First-principles data

Crystal; Symmetry; Case; Method; Remark; ²⁹Si Fermi contact term [MHz]; ²⁹Si dipolar hyperfine coupling T (A∥ = a_iso + 2T) [MHz]
4H-SiC; P63mc; O on C's site next to S on C's site, 4H polytype, charge +1, spin 1/2, on the hexagonal site of C and the hexagonal site of C, about C1 symmetry, nucleus: Si with 1 O at 1.81 Å and 3 C at 1.84 to 1.87 Å, with the most spin; PBEsol on HSE06 geometries; "probably depends on the cell's size; sensitive to the k-mesh; rough, as it's sensitive to the k-mesh; the isotropic part lacks core polarization"; -12.3; -9.63
Si; -; pair made of a Ni interstitial defect and a substitutional B atom, charge 0, spin 1/2, about Cs symmetry, nucleus: Si with 4 Si at 2.36 to 2.40 Å and 1 Ni at 2.77 Å, 2.77 Å from the atom with the most spin; PBEsol on HSE06 geometries; "another electronic state than HSE06's; the isotropic part lacks core polarization"; -0.53; 0.65